bixbyite In2O3 [Ia-3], Co on In's site, S6-symmetric In site, charge +1, 1 unpaired electron, no free-carrier scattering, 1e20 defects/cm³ by r²SCAN + T-matrix and Boltzmann transport (remark: this method missed its lab check on dopants that give free carriers; the defect's scattering is probably a little low; leaves out scattering by the defect's spin or reorientation; the change in the bonds probably reaches beyond the atoms calculated) -> lattice contribution to thermal conductivity at 300 K including boundary scattering with L_b = 20 nm 3.56 W/m·K, lattice contribution to thermal conductivity at 300 K including boundary scattering with L_b = 100 nm 5.95 W/m·K, lattice contribution to thermal conductivity at 300 K including boundary scattering with L_b = 1000 nm 10.1 W/m·K
ZB InAs, Br on As's site, charge +2, no free-carrier scattering, 1e20 defects/cm³ by PBEsol (partly with r²SCAN force constants) + T-matrix and Boltzmann transport (remark: the same calculation in r2SCAN missed its lab check on dopants that give free carriers; the defect's scattering is probably a little low; the host's gap nearly or wholly closes in this functional) -> lattice contribution to thermal conductivity at 300 K including boundary scattering with L_b = 20 nm 2.53 W/m·K, lattice contribution to thermal conductivity at 300 K including boundary scattering with L_b = 100 nm 4.60 W/m·K, lattice contribution to thermal conductivity at 300 K including boundary scattering with L_b = 1000 nm 7.85 W/m·K